* Nb4WC5 (space group R-3m): GGA-PBEsol mean atomic volume 10.8 Å^3/atom
* Na5AgF6 (space group P2/m), +0.8% [100] uniaxial strain: GGA-PBE longest Ag bond length in the first coordination shell 2.511 Å, ⟨ε_⊥⟩ -0.232 %
* TlGaTe2 (space group I4/mcm), -3% [001] uniaxial strain: GGA-PBEsol ⟨ε_⊥⟩ 0.925 %
* CoCrF4 (space group Cmmm): SevenNet-l3i5 (machine-learned potential) lowest optical phonon frequency at Γ (imaginary shown as negative) -114.4 1/cm
* ZnSiO3 (space group Ibam), started as C2/c: SevenNet-0 (machine-learned potential) E_f -2.28 eV/atom; vs experimental value: ZnSiO3 (phase not stated): formation enthalpy = -1260 kJ/mol, or -2.612 eV/atom (298 K)
* MnFePtNi5 (space group P4/mmm), -0.5% (100) biaxial strain: MACE-MPA-0 (machine-learned potential) energy difference ΔE with respect to the unstrained lattice 0.519 meV per atom, mean in-plane stress σ_∥ (positive = tensile) -1.399 GPa
* FePtPdNi (space group Pmmm), -1% uniaxial strain along [001]: EAM (force field) mean atomic volume 12.9 Å^3/atom
* In2GaAs2Sb (space group P-3m1): MACE-MPA-0 (machine-learned potential) G_VRH 20.73 GPa, E_VRH 55.42 GPa, elastic stiffness constant C11 81.90 GPa, elastic stiffness constant C12 39.87 GPa, elastic stiffness constant C13 46.68 GPa, elastic stiffness constant C33 79.03 GPa
* In4PAs2Sb (space group Pmm2): GGA-PBEsol E_f -0.15 eV/atom
* Ba2BiVO6 (space group I4/m): PET-OMat-S (machine-learned potential) mean atomic volume 15.2 Å^3/atom
* BiTaC2 (space group P3m1): r²SCAN+rVV10 DOS near E_F (about ±0.4 eV) 0.305 states/eV per atom
* AlOCl, nanosheet: PW91 electron affinity (EA) 1.99 eV